First-principles data

orthorhombic Ta₆RuRh₅ [No. 71]
functional: DFT (r2SCAN)
reflection dip wavelength λ_dip: 720 nm
reflectance R(λ_dip): 48 %

tetragonal Ca₂Rh₅InGa₂ [No. 127]
functional: DFT (r2SCAN)
imaginary part of the interband dielectric function at 0.5 eV: 84
imaginary part of the interband dielectric function at 0.75 eV: 44
imaginary part of the interband dielectric function at 1 eV: 22
imaginary part of the interband dielectric function at 1.25 eV: 20
imaginary part of the interband dielectric function at 1.5 eV: 20
imaginary part of the interband dielectric function at 2 eV: 17

rhombohedral TlBiPo₂ [No. 166]
functional: r2SCAN+rVV10
bulk modulus B: 34 GPa

orthorhombic WO₃ [No. 63]
functional: hybrid DFT (HSE06)
calculated energy band gap: 2.79 eV
expt.: WO3 (P21/c): band gap = 2.7 eV

monoclinic SrIrZn₃ [No. 12]
functional: DFT (r2SCAN)
mean Bader charge on strontium atoms: 1.37 e
mean Bader charge on iridium atoms: -1.48 e
mean Bader charge on zinc atoms: 0.04 e

monoclinic CaLa₂RhO₆ [No. 14]
functional: DFT (r2SCAN)
elastic stiffness C44: 61.2 GPa
elastic stiffness C55: 50.7 GPa
elastic stiffness C66: 83.2 GPa
elastic stiffness C15: 1.6 GPa
elastic stiffness C25: 4.6 GPa
elastic stiffness C35: -8.6 GPa

monoclinic CaLaPuN₃ [No. 11]
functional: DFT (r2SCAN)
Pu–N nearest-neighbor distance: 2.34 angstrom
La–N nearest-neighbor distance: 2.47 angstrom
Ca–N nearest-neighbor distance: 2.55 angstrom

monoclinic Dy₂Mo₃Si₄ [No. 14]
functional: DFT (r2SCAN)
imaginary part of the interband dielectric function at 0.5 eV: 70
imaginary part of the interband dielectric function at 0.75 eV: 36
imaginary part of the interband dielectric function at 1 eV: 31
imaginary part of the interband dielectric function at 1.25 eV: 28
imaginary part of the interband dielectric function at 1.5 eV: 22
imaginary part of the interband dielectric function at 2 eV: 19